When an O atom (of a hydroxyl; neighbours Zn at 2.01 Å (which has 4 O), Zn at 2.04 Å (4 O), Zn at 2.05 Å (4 O); H at 0.969 Å; 0.97 Å from the defect) at interstitial H (charge +1; as a hydroxyl; nearest metals Zn at 2.4 Å, Zn at 2.5 Å, Zn at 2.6 Å, Zn at 3.2 Å and Zn at 3.2 Å) in amorphous Ga-Zn oxide (Ga:Zn = 1:2) (1 eV broadening, energy scale calibrated to ZnO's measured peak) is calculated with r2SCAN with half a core hole (remark: not checked against measurements; a learned potential made the glass), the maximum cross-section σ$_{max}$ of the 1st of 3 O K-edge absorption peaks is 1.43 Mb, the O K-edge XAS peak cross-section (peak 2 of 3) is 0.84 Mb and the absolute height of the 3rd of 3 oxygen K-edge absorption peaks is 0.68 Mb.